First-principles data

## Ni$_4$AlAs$_3$ (P-6m2, #187)
r2SCAN results
number of 3d electrons per nickel atom in filled states: 8.8
band center ε_3d − E$_F$ of occupied Ni states: -2.39 eV
number of 3p electrons per aluminum atom in filled states: 2.1
number of 4s electrons per arsenic atom in filled states: 1.7
band center ε_4s − E$_F$ of occupied As states: -11.68 eV
number of 4p electrons per arsenic atom in filled states: 3.6

## YPt4In (F-43m)
r2SCAN results
number of 5p electrons per indium atom in filled states: 1.9
band center ε_5p − E$_F$ of occupied In states: -4.25 eV

## BaSrIn4 (P-6m2)
r2SCAN results
number of 5p electrons per barium atom in filled states: 5.9
band center ε_5p − E$_F$ of occupied Ba states: -14.08 eV
number of 5s electrons per indium atom in filled states: 1.2
band center ε_5s − E$_F$ of occupied In states: -5.83 eV
number of 5p electrons per indium atom in filled states: 2.5
band center ε_5p − E$_F$ of occupied In states: -2.33 eV

## Pd$_7$AuSe$_2$ (I4/mmm, #139)
r2SCAN results
number of 4d electrons per palladium atom in filled states: 9.3
band center ε_4d − E$_F$ of occupied Pd states: -2.68 eV
number of 5d electrons per gold atom in filled states: 9.7
band center ε_5d − E$_F$ of occupied Au states: -3.80 eV
number of 4p electrons per selenium atom in filled states: 4.2
band center ε_4p − E$_F$ of occupied Se states: -5.66 eV

## CaNi$_8$In$_3$ (R3m, #160)
r2SCAN results
number of 3d electrons per nickel atom in filled states: 8.9
band center ε_3d − E$_F$ of occupied Ni states: -1.69 eV
number of 5s electrons per indium atom in filled states: 1.2
band center ε_5s − E$_F$ of occupied In states: -6.19 eV
number of 5p electrons per indium atom in filled states: 2.4
band center ε_5p − E$_F$ of occupied In states: -3.95 eV

## Fe$_{12}$O$_{13}$ (P1, #1)
r2SCAN+U results
number of 3d electrons per iron atom in filled states: 6.1
band center ε_3d − E$_{VBM}$ of occupied Fe states: -3.96 eV
number of 2p electrons per oxygen atom in filled states: 5.2
band center ε_2p − E$_{VBM}$ of occupied O states: -4.26 eV

## RuAgSn$_4$ (I4/mcm, #140)
r2SCAN results
number of 4d electrons per ruthenium atom in filled states: 7.6
band center ε_4d − E$_F$ of occupied Ru states: -2.16 eV
number of 4d electrons per silver atom in filled states: 9.8
band center ε_4d − E$_F$ of occupied Ag states: -5.20 eV
number of 5s electrons per tin atom in filled states: 1.5
band center ε_5s − E$_F$ of occupied Sn states: -7.22 eV

## Ca$_2$PuZrN$_4$ (P2/m, #10)
r2SCAN results
number of 2p electrons per nitrogen atom in filled states: 4.3
band center ε_2p − E$_{VBM}$ of occupied N states: -2.58 eV